melt-quenched amorphous InGaZnO$_{4}$ (quench rate 3 K/ps), Ga atom (bonded to 4 O at 1.84 to 1.87 Å), defect-free, quenched sample 2; r2SCAN with semicore states (remark: such values missed their lab check; a learned potential made the glass); C_Q(⁷¹Ga) 11.2 MHz